Computed values

SiGe in Pm, neutral vacant Si site (Va(Si)) (site 3 of 4), 32-atom cell, Ge-rich | DFT-LDA (remark: doubtful: it includes the strain energy of another functional's geometry) | energy of formation: 2.92 eV
Ru2GeSi(100) slab in P21, 9.5 Å film | DFT (PBEsol) | average distance from each atom to its closest neighbor: 2.432 Å | film thickness (nucleus to nucleus): 8.049 Å | shortest interatomic distance: 2.375 Å